ULiI4Br2 [C2/m] by r2SCAN+rVV10 => barycentre of the filled part of the Br 4p band referenced to the valence band edge Ev -2.18 eV
SnTl2K2Br6 [C2/m] by r2SCAN+rVV10 => barycentre of the filled part of the Sn 5s band referenced to the valence band edge Ev -4.94 eV, n(Sn 5p) per atom summed over filled states 1.4, n(Br 4p) per atom summed over filled states 5.5, barycentre of the filled part of the Br 4p band referenced to the valence band edge Ev -2.10 eV